Compound	Case	Method	Remark	Shortest bond from adsorbate Si to surface N [Å]
SiF2 adsorbed on bare TiN(100)	coverage 0.86 per nm², intact	vdW-DF2	-	1.85
SiH3(NMe2) adsorbed on bare cubic TaN(100), distorted	coverage 0.65 × 10¹⁴ cm⁻², molecular state	vdW-DF2	the thin slab distorts; the surface is metastable, as it has a lower form	1.77